First-principles data

| crystal | case | method | remark | result |
|---|---|---|---|---|
| Cu2O(100) with 5.6 bridging OH per nm² (a model of copper's native oxide), carrying the product of Mo(C6H6)2 → C12H11Mo* + H* (by C-H scission) | H2 adsorbed, A = 1.43 nm² per cell | r2SCAN+rVV10 | the precursor's own reaction is doubtful | shortest distance from the molecule's H to the surface's O 2.46 Å; Q_Bader(adsorbate) -0.01 e |
| amine-functionalized monoclinic HfO2(001) bearing 3.8 bridging NH2 and 3.8 bridging OH groups per square nanometer | bis(ethylcyclopentadienyl)ruthenium adsorbed, A = 1.06 nm² per cell | r2SCAN+rVV10 | crowded by its periodic images; the slab has a lower form | shortest distance from the molecule's H to the surface's O 2.24 Å; Q_Bader(adsorbate) 0.00 e |
| SiC (4H polytype, (0001) surface, one OH bound to each top Si) | bis(cyclopentadienyl)ruthenium adsorbed, A = 0.98 nm² per cell | r2SCAN+rVV10 | on the hexagonally stacked one of this polytype's two terraces | shortest distance from the molecule's H to the surface's O 2.34 Å; Q_Bader(adsorbate) 0.01 e |
| amorphous MoO3 with 4.1 OH per nm² (a model of molybdenum's native oxide), carrying the product of O-H* + Ru(EtCp)(NC4H4) → O-Ru(EtCp)* + pyrrole | H2 adsorbed, 1.46 nm² cell | r2SCAN+rVV10 | one patch of a glass that a learned potential made; the precursor's own reaction is doubtful | shortest distance from the molecule's H to the surface's O 2.88 Å; Q_Bader(adsorbate) 0.01 e |
| amorphous WO3, OH coverage 4.1 nm⁻² (native WOx model) | H2 adsorbed on a full inhibitor layer of acetic acid (bound by AcOH + OH* → C2H3O2* + H2O; 3.4 per nm²), A = 1.46 nm² per cell | r2SCAN+rVV10 | one patch of a glass that a learned potential made; the reference surface relaxed to a lower form | shortest distance from the molecule's H to the surface's O 2.83 Å; Q_Bader(adsorbate) 0.01 e |
| OH-terminated amorphous Ta2O5 (4.7 groups/nm²) after MoCl5 chemisorption to give MoCl4* and Cl* (optimized product with one O lost from the surface to Mo) | H2 adsorbed, A = 1.27 nm² per cell | r2SCAN+rVV10 | one patch of a glass that a learned potential made; the precursor's own reaction is doubtful; the slab has a lower form | shortest distance from the molecule's H to the surface's O 2.77 Å |
| hydroxylated rutile SnO2(110), with 4.7 terminal OH and 4.7 bridging OH per nm² | bis(ethylcyclopentadienyl)ruthenium adsorbed on a full inhibitor layer of (dimethylamino)trimethylsilane (bound by SiMe3(NMe2) + H* → SiC3H9* + C2H7N; 2.3 per nm²), less one molecule per cell,, 1.29 nm² cell | r2SCAN+rVV10 | sensitive to the slab's thickness | shortest distance from the molecule's H to the surface's O 2.45 Å; Q_Bader(adsorbate) 0.10 e |
| TiN(111), with a full layer of O in the places of the next N, and H on one O in three, carrying the product of O-H* + MoCp2H2 → O-MoH(C5H5)2* + H2 | H2 adsorbed, A = 0.93 nm² per cell | r2SCAN+rVV10 | the precursor's own reaction is doubtful; the reference surface relaxed to a lower form | shortest distance from the molecule's H to the surface's O 2.53 Å; Q_Bader(adsorbate) -0.01 e |